{"formula": "L10 IrMn", "sg": "P4/mmm", "case": "(110) biaxial strain, ε = +2.4%", "xc": "SCAN", "electronic density of states near the Fermi level (within about 0.4 eV) [states/eV per atom]": 1.116, "maximum local spin moment [μ_B]": 3.355}
{"formula": "Ta2MoSe8", "sg": "Cmmm", "xc": "vdW-DF-cx", "electronic density of states near the Fermi level (within about 0.4 eV) [states/eV per atom]": 0.580}
{"formula": "LiRhPtBi", "sg": "F4̄3m", "case": "lattice parameters set to LiRhCuBi values", "xc": "DFT-PBEsol", "electronic density of states near the Fermi level (within about 0.2 eV) [states/eV per atom]": 0.889, "average Fermi velocity [10⁵ m/s]": 3.095}
{"formula": "Ge₇Si", "sg": "P3m1", "case": "-1.5% uniaxial deformation along [112̄0]", "xc": "Tersoff (force field)", "lowest optical-branch frequency at the BZ center (negative for an imaginary mode) [cm^-1]": 74.73}
{"formula": "Pb₂HfTiO₆", "sg": "P4/mmm", "xc": "DFT-PBEsol", "D_calc [g cm⁻³]": 9.373, "average nearest-neighbour interatomic distance [Å]": 2.137, "lattice parameter a [Å]": 4.041, "c-axis lattice parameter [Å]": 7.992, "average distance from the Hf site to its 6 nearest neighbors [Å]": 2.043}
{"formula": "CuAlTi2O6", "sg": "R3", "case": "-1% uniaxial strain along [1-100]", "xc": "rigid-ion Morse (force field)", "ΔE vs. the undeformed cell [meV/atom]": 0.786, "stress along the uniaxial loading direction (positive for tension) [GPa]": -2.695}
{"formula": "Ga₂AlSb₃", "sg": "P6₃mc", "xc": "PET-OMAD-S (machine-learned potential)", "E − E(P3m1 order, 17% unlike pairs) [meV/atom]": 0.766}
{"formula": "Si₈C₃Ge₅", "sg": "Cm", "case": "(001) biaxial strain, ε = -1.2%", "xc": "GFN1-xTB (tight binding)", "volume [Å³/atom]": 18.2}
{"formula": "Cd2SeS", "sg": "P-4m2", "case": "+0.75% biaxial strain in the (001) plane", "xc": "Stillinger-Weber (force field)", "lowest optical-branch frequency at the BZ center (negative for an imaginary mode) [cm^-1]": 117.6}
{"formula": "alpha-quartz SiO2", "sg": "P3221", "xc": "DFT-r2SCAN", "remark": "doubtful: it includes the strain energy of another functional's geometry", "total energy with respect to the P6222 structure [meV/atom]": -7.74}
{"formula": "TaSiC2", "sg": "P3m1", "case": "P3m1 order with 38% unlike pairs", "xc": "DFT-PBEsol", "theoretical band gap Eg [eV]": 0.00}
{"formula": "Nb₂Ge₃C₅", "sg": "R3m", "case": "lattice parameters set to Nb₂Si₃C₅ values", "xc": "DFT-PBEsol", "average nearest-neighbour interatomic distance [Å]": 1.952, "average distance from the Ge site to its 4 nearest neighbors [Å]": 1.937}
{"formula": "FeCo₉", "sg": "Amm2", "case": "-2% uniaxial deformation along [010]", "xc": "DFT-PBE", "electronic density of states near the Fermi level (within about 0.2 eV) [states/eV per atom]": 0.935, "electron spin polarization in an energy window around EF [%]": -65.25, "maximum local spin moment [μ_B]": 2.493, "ΔE vs. the undeformed cell [meV/atom]": 3.614, "stress along the uniaxial loading direction (positive for tension) [GPa]": -5.463}
{"formula": "body-centered cubic Mo", "case": "at 12 gigapascals", "xc": "DFT-r2SCAN", "electronic density of states near the Fermi level (within about 0.2 eV) [states/eV per atom]": 0.566, "average Fermi velocity [10⁵ m/s]": 8.571}
{"formula": "CsCl-type SiRu", "sg": "Pm-3m", "xc": "MACE-MPA-0 (machine-learned potential)", "volume [Å³/atom]": 12.6}
{"formula": "CdHgZn₂Se₄", "sg": "P3m1", "xc": "Stillinger-Weber (force field)", "volume [Å³/atom]": 25.2}
{"formula": "Sc₄Al₃N₇", "sg": "R3̄m", "xc": "DFT-r2SCAN", "electron effective mass [mₑ]": 0.37}
{"formula": "Cu₂PdSn", "sg": "P2₁/m", "case": "(001) biaxial strain, ε = +0.5%", "xc": "DFT-r2SCAN", "electronic density of states near the Fermi level (within about 0.2 eV) [states/eV per atom]": 0.338, "ΔE vs. the undeformed cell [meV/atom]": 0.344, "average in-plane stress (σxx + σyy)/2 (tensile > 0) [GPa]": 0.820}
{"formula": "sulvanite-type Cu₃TaSe₄", "case": "+2.4% axial strain along [111] at fixed cross-section", "xc": "DFT-r2SCAN", "electron effective mass [mₑ]": 1.07}
{"formula": "BiPbO₂", "sg": "P6₃/mmc", "xc": "DFT-PBE", "volume [Å³/atom]": 20.3}
{"formula": "t-Te", "case": "(0001) biaxial strain, ε = +0.5%", "measured": "unstrained Te (P3121): electron mass 0.08 m_e", "xc": "DFT-r2SCAN", "electron effective mass [mₑ]": 0.10}
{"formula": "CoNiSi4", "sg": "Fd-3m", "xc": "DFT-PBE", "D_calc [g cm⁻³]": 4.894, "average nearest-neighbour interatomic distance [Å]": 2.315, "lattice parameter a [Å]": 10.77}
{"formula": "MgZnO₂", "sg": "R3̄m", "case": "+3% uniaxial deformation along [112̄0]", "xc": "DFT-PBEsol", "remark": "without LO-TO splitting", "highest-frequency Γ mode without LO–TO splitting [cm^-1]": 605}
{"formula": "CsTiBr₃", "sg": "P6₃/mmc", "xc": "DFT-PBE", "net spin moment [μB/atom]": 0.23}
{"formula": "C49 TiGe₂", "xc": "DFT-PBE", "remark": "doubtful", "D(EF) [states/eV per atom]": 0.308}
{"formula": "Ba₂FeTaO₆", "sg": "P4/mmm", "xc": "PET-OMat-S (machine-learned potential)", "lowest optical-branch frequency at the BZ center (negative for an imaginary mode) [cm^-1]": 59.04}
{"formula": "Sc₃InAlN₅", "sg": "Cm", "case": "(100) biaxial strain, ε = +2.4%", "xc": "DFT-PBEsol", "electron effective mass [mₑ]": 0.48}
{"formula": "InScN2", "sg": "P3m1", "case": "+1% uniaxial strain along [1-100]", "xc": "MACE-MPA-0+D3(BJ) (machine-learned potential)", "ΔE vs. the undeformed cell [meV/atom]": 0.569, "stress along the uniaxial loading direction (positive for tension) [GPa]": 1.235}
{"formula": "Fe₂Pt₃", "sg": "R3̄m", "case": "(0001) biaxial strain, ε = -1.5%", "xc": "optB88-vdW", "net spin moment [μB/atom]": 1.25}
{"formula": "MgCdGa4O8", "sg": "F-43m", "case": "+2% biaxial strain in the (001) plane, other dimensions held", "xc": "rSCAN", "theoretical direct band gap [eV]": 2.410}
{"formula": "B1 KF", "measured": "band gap 10.9 eV", "xc": "HSE06@PBE", "theoretical band gap Eg [eV]": 8.42}
{"formula": "fresnoite (Ba₂TiSi₂O₈)", "xc": "DFT (LDA)", "theoretical direct band gap [eV]": 4.124}